First-principles data

We ran TM on ScYAl2N4 in P2/m and found that its formation energy from the elements is -1.44 eV per atom.
We ran r²SCAN on monoclinic Hg3SbI3 in #6 (remark: without LO-TO splitting) and found that its ω_max(Γ) is 181 1/cm.
We ran HSE on α-Ti in P63/mmc (-1% uniaxial strain along [0001]) and found that its D(E) averaged from about 0.2 eV below to about 0.2 eV above EF is 0.564 states/eV per atom, its ⟨vF⟩ is 4.295 10⁵ m/s, its strain energy per atom is 1.029 meV per atom and its uniaxial stress (tension positive) is -1.739 GPa.
We ran r²SCAN+D3(BJ) on monoclinic Sn7GeAs8Se8 in #3 (4 GPa) and found that its cell volume per atom is 25.5 Å3/atom.
We ran r²SCANh on cubic ScPdAs in #216 and found that its calculated Eg^dir is 1.224 eV.
When Mg2RuGa3 in R-3m is calculated with r²SCAN, the c-axis resistivity scaling figure of merit (ρ0λ) is 19.09 10⁻¹⁶ Ω m².
We ran r²SCAN on orthorhombic Sc2InGaN4 in #65 and found that its cell volume per atom is 11.3 Å3/atom.
When half-Heusler TiIrAs is calculated with r²SCAN, the formation energy from the elements is -0.97 eV per atom.
When tetragonal W2GeP in #99 is calculated with HSE, the lowest ω_opt(Γ) (< 0 if imaginary) is 147.8 1/cm.
When monoclinic Pt2S3Se in #6 is calculated with HSE, the calculated Eg^dir is 1.355 eV.
When stannite Cu2ZnSnSe4 (+1% isotropic strain within the (110) plane) is calculated with HSE, the calculated Eg^dir is 0.556 eV. In experiments on unstrained Cu2ZnSnSe4 (I-4), the band gap is 1.0 eV (direct).
When tetragonal AgMn2InTe4 in #121 (biaxially strained by +1.5% in the (001) plane, cell otherwise fixed) is calculated with GGA-PBEsol, the lowest ω_opt(Γ) (< 0 if imaginary) is 39.42 1/cm.